First-principles data

- La<sub>3</sub>Pd<sub>2</sub>Pt<sub>2</sub>Ge<sub>4</sub> in Immm: r2SCAN meta-GGA interband ε<sub>2</sub> at 3 eV 9.7, interband ε<sub>2</sub> at 5 eV 8.5
- YAuSb<sub>2</sub> in P4/nmm: r2SCAN meta-GGA intensity reflection coefficient at 450 nm 59 %, intensity reflection coefficient at 550 nm 56 %, intensity reflection coefficient at 633 nm 56 %, intensity reflection coefficient at 650 nm 55 %
- PbPa<sub>2</sub>Se<sub>6</sub> in P-31m: r2SCAN+rVV10 Se 4p electron count per atom (filled states) 4.3, barycentre of the filled part of the Se 4p band referenced to the valence band edge E<sub>v</sub> -2.29 eV
- SrIr2GaSn in P4/nmm: r2SCAN meta-GGA Ir 5d electron count per atom (filled states) 8.3, centre of gravity of the occupied Ir 5d states with respect to the Fermi energy -2.51 eV, Ga 4s electron count per atom (filled states) 1.3, centre of gravity of the occupied Ga 4s states with respect to the Fermi energy -6.78 eV, Ga 4p electron count per atom (filled states) 2.1, centre of gravity of the occupied Ga 4p states with respect to the Fermi energy -3.56 eV
- Pd5Pt4Zn in Pmmm: r2SCAN meta-GGA Pd 4d PDOS at E<sub>F</sub> (states/eV/Pd atom) 1.27, Pt 5d PDOS at E<sub>F</sub> (states/eV/Pt atom) 1.65, Zn 3d PDOS at E<sub>F</sub> (states/eV/Zn atom) 0.010
- FeCo2Pt5 in Pbam: r2SCAN meta-GGA volume per atom 14.1 Å³ per atom
- MgN<sub>2</sub>Cl<sub>2</sub> in C2/m: HSE06 hybrid DFT calculated bandgap energy 7.31 eV
- SrCa5S6 in C2/m: r2SCAN meta-GGA m<sub>e</sub>* at 2° from [10−1] 0.44 m₀, effective electron mass m*<sub>e</sub> (⊥ to that direction) 0.43 m₀
- Sr4Th3UN8 in R-3m: r2SCAN meta-GGA ρ × λ (worst axis) 43.9 ×10⁻¹⁶ Ω m², transport spin polarisation -2 %
- Ba<sub>2</sub>MgAg<sub>3</sub>Bi<sub>4</sub> in P-4m2: r2SCAN+rVV10 mean Ba Bader volume 29.6 Å³, mean Mg Bader volume 8.4 Å³, mean Ag Bader volume 24.6 Å³, mean Bi Bader volume 38.1 Å³
- TlIn2VCl6 in P21/c: r2SCAN+U+rVV10 V spin moment magnitude (with SOC) 1.79 Bohr magnetons
- Li<sub>2</sub>MnI<sub>5</sub> in Cm: r2SCAN+U+rVV10 size of the Mn NMR quadrupolar coupling C<sub>Q</sub> 9.95 MHz, highest pure quadrupole resonance frequency of manganese 2.97 MHz